Simulation summary

At the r²SCAN level, RbAlF4 (P4/mmm) (element: Al) shows a principal EFG component Vzz at Al of -2.65 10²¹ V/m², an EFG asymmetry parameter η at Al of 0.00, a CQ(²⁷Al) of 9.40 MHz and a highest ²⁷Al NQR frequency of 2.82 MHz.